We ran rev-vdW-DF2//r2SCAN+rVV10 on the reaction CoCp2 → Co(C5H5)* + C5H5* (CoCp2 = bis(cyclopentadienyl)cobalt) at a full inhibitor layer of acetic acid (bound by AcOH → C2H3O2* + ½ H2; 6.8 per nm²), less one molecule per cell, on clean (0001) facet of Co (supercell area of 1.47 nm²) (remark: not checked against measurements; a structure isn't fully relaxed; from a constrained structure, not a true saddle; its electronic state is in doubt; the inhibitors move aside, over an unknown barrier) and found that its activation barrier (from the adsorbed state) is 4.47 eV.

We ran HSE06-D3(BJ)//r2SCAN+rVV10 on the reaction Si3H8 → SiH2(SiH3)* + SiH3* on amorphous HfO₂ with 6.7 OH/nm² (supercell area of 1.19 nm²) (remark: r2SCAN+rVV10 missed its lab check on barriers; a higher saddle may lie on the way; a lower path may exist; one patch of a glass that a learned potential made; other bonds change too) and found that its activation barrier (from the adsorbed state) is 1.04 eV and its transition-state energy (relative to the separated reactants) is 0.00 eV.

When the reaction C2H5O* → C2H4 + O* + H* at a full inhibitor layer of ethanol (bound by EtOH → C2H5O* + ½ H2; 6.7 per nm²) on clean (100) surface of TiN (supercell area of 1.78 nm²) is calculated with RPBE//r2SCAN+rVV10 (remark: r2SCAN+rVV10 missed its lab check on layers' densities and losses), the activation barrier is 2.50 eV, the reaction energy (to the adsorbed products) is 1.91 eV, the reaction energy (to the separated products) is 0.95 eV and the desorption energy of the gaseous product is -0.96 eV.

When the reaction N-H* + Hf(NMe2)4 → N-Hf(NMe2)3* + HNMe2 (Hf(NMe2)4 = tetrakis(dimethylamido)hafnium) on β-Si₃N₄(0001) functionalized with Si-H (6.0 nm⁻²) and NH (6.0 nm⁻²) (supercell area of 1.50 nm²) is calculated with r2SCAN+rVV10 (remark: this method missed its lab check on barriers), the activation barrier (from the adsorbed state) is 0.97 eV and the transition-state energy (relative to the separated reactants) is 0.14 eV.

When the reaction C3H7O* + H2O → iPrOH + OH* at a full inhibitor layer of isopropanol (bound by iPrOH → C3H7O* + ½ H2; 4.0 per nm²) on clean (110) facet of W (supercell area of 1.48 nm²) is calculated with optB88-vdW//r2SCAN+rVV10 (remark: r2SCAN+rVV10 missed its lab check on layers' densities and losses; includes a rearrangement of the surface; the top comes before the co-reactant splits), the activation barrier (from the adsorbed state) is 0.20 eV.

When the reaction MoCl5 → MoCl4* + Cl* at a full inhibitor layer of benzoic acid (bound by PhCOOH + OH* → C7H5O2* + H2O; 4.5 per nm²) on amorphous Al₂O₃ with 7.2 OH/nm² (supercell area of 1.11 nm²) is calculated with HSE06-D3(BJ)//r2SCAN+rVV10 (remark: not checked against measurements; from a constrained structure, not a true saddle; its electronic state is in doubt; one patch of a glass that a learned potential made; the slab has a lower form), the activation barrier (from the adsorbed state) is 4.64 eV.

We ran r2SCAN+rVV10 on the reaction O-H* + Mo(MeCp)(CO)2(NO) → O-Mo(CO)2(NO)* + MeCpH (Mo(MeCp)(CO)2(NO) = dicarbonyl(methylcyclopentadienyl)(nitrosyl)molybdenum) on native oxide of molybdenum, modeled as amorphous MoO₃ with 4.1 OH per nm² (supercell area of 1.46 nm²) (remark: this method missed its lab check on barriers; a higher saddle may lie on the way; a lower path may exist; a spin crossing wasn't calculated; one patch of a glass that a learned potential made) and found that its activation barrier (from the adsorbed state) is 1.19 eV and its transition-state energy (relative to the separated reactants) is 0.06 eV.

We ran optB88-vdW//r2SCAN+rVV10 on the reaction O-H* + MoO2(acac)2 → O-MoO2(acac)* + Hacac (MoO2(acac)2 = bis(acetylacetonato)dioxomolybdenum) on hydroxylated monoclinic ZrO2(-111), with 4.5 bridging OH per nm² (1.33 nm² cell) (remark: r2SCAN+rVV10 missed its lab check on barriers; includes a rearrangement of the surface) and found that its activation barrier (from the adsorbed state) is 0.83 eV.